Q: What does r²SCAN give for an O atom (bonded to 1 In, 1 Ga and 2 Zn; to 1 Ga and 2 Zn without the defect; 2.64 Å from the defect) at an O vacancy holding two H (charge 0; as two H on metals; the missing O was bonded to 3 In and 1 Zn; nearest metals Zn at 1.9 Å, In at 2.2 Å, In at 2.2 Å, In at 2.3 Å and Zn at 3.0 Å) in amorphous InGaZnO4 (remark: such values missed their lab check; a learned potential made the glass)?
A: The ¹⁷O quadrupole coupling C_Q (eQV_zz/h) is -1.52 MHz and the quadrupole asymmetry parameter η is 0.68.